Simulation summary

With PBEsol+DMFT, we obtain for VNi<sub>8</sub> in No. 139 a largest long-lived d-shell local moment in the paramagnetic state of 0.175 μB, a largest equal-time local magnetic moment of any d shell of 1.886 μB and a quasiparticle mass renormalization of 1.777. With PBEsol+DMFT, we obtain for S on the N site in ordered Ta<sub>0.5</sub>Nb<sub>0.5</sub>N in No. 164 (25% S substitution) a largest long-lived d-shell local moment in the paramagnetic state of 0.101 μB and a largest equal-time local magnetic moment of any d shell of 1.641 μB.